formula & theory & remark & reaction enthalpy at 298 K [kJ/mol] \\
\hline
the gas-phase reaction Al(CH3)I2 → Al(CH3)I + I & RPBE//PBE0-D3(BJ) & not checked against measurements & 300.3 \\